First-principles data

With PBE0-D3(BJ), we obtain for gaseous As(vinyl)Cl2 a As-C distance (centre to ligand) of 1.927 Å, a As-Cl distance (centre to ligand) of 2.185 Å, an intrinsic atomic orbital charge on the central As of 0.75 e and a Bader charge on the central As of 1.24 e.